At the r²SCAN level, LaPd2Sb2 (P4/nmm) shows a volume of 23.0 Å³/atom.
At the the study of adsorption in HSE06+D4 (starting from r2SCAN's structures) level, a (001) slab of tetragonal ordered Sr0.2Ca0.8O (I4/m) shows an adsorption energy of fluorine from HSE06 with the D4 dispersion correction of 0.95 eV.
At the r²SCAN level, Ru3SeS5 (P21) shows a ρ_calc of 6.52 g/cc, an E_compound − E_competing phases of 17 meV per atom and an energy of cohesion of 4.66 eV/atom.
At the r²SCAN level, cubic ordered Hf0.75Zr0.25N (Pm-3m) shows a volume of 11.7 Å³/atom.
According to r²SCAN, monoclinic Ru22H3 (P21/m) has a net magnetization of 0.00 μB/atom.
According to PBEsol, cubic Hg2Nb2O7 (Fd-3m) has a net magnetization of 0.00 μB/atom.
According to r²SCAN, monoclinic Zn3Rh2GeO8 (C2/m) has a net magnetization of 0.00 μB/atom.
According to r2SCAN+U, monoclinic CuFeGe2O6 (C2/c) has a maximum local moment m_max of 3.57 Bohr magnetons, a magnetization of 0.00 T and an energy of the lowest non-ferromagnetic order relative to the ferromagnetic state of -4 meV per magnetic atom.